DFT results

monoclinic hafnium dioxide (#14), Zr on the Hf site, charge -1, spin 1/2, about C1 symmetry, nucleus: Hf with 7 O at 2.05 to 2.25 Å, 3.57 Å from the atom with the most spin by DD-PBE0 on HSE06 geometries (remark: hardly checked against measurements for such a metal; the orbital term is left out, and may be large; the isotropic part lacks core polarization) -> isotropic ¹⁷⁷Hf hyperfine coupling a 7.50 MHz, axial ¹⁷⁷Hf hyperfine coupling b (A∥ = a + 2b) 0.29 MHz
hafnium zirconate (#7), La on the Hf site, polar orthorhombic phase, Hf and Zr in alternate (001) planes, charge +1, spin 1, about C1 symmetry, nucleus: Hf with 7 O at 2.01 to 2.24 Å, 2.2 Å from the atom with the most spin by DD-PBE0 on HSE06 geometries (remark: a lower, rearranged state exists; the defect's images may have set the spin's place; the isotropic part lacks core polarization) -> isotropic ¹⁷⁷Hf hyperfine coupling a -10.9 MHz, axial ¹⁷⁷Hf hyperfine coupling b (A∥ = a + 2b) -0.37 MHz